{"compound": "Ba2Au3Si", "space_group": "Pmm2", "system": "neutral Au vacancy (next to 2 Si), 24-atom cell, from the pure elements", "method": "DFT (PBEsol)", "defect formation enthalpy ΔHf [eV]": 1.61}
{"compound": "ZnIn2SnSb4(100) surface", "space_group": "I-42m, tetragonal", "system": "9.6 Å thin film", "method": "DFT (r2SCAN)", "surface energy γ [J/m^2]": 0.70}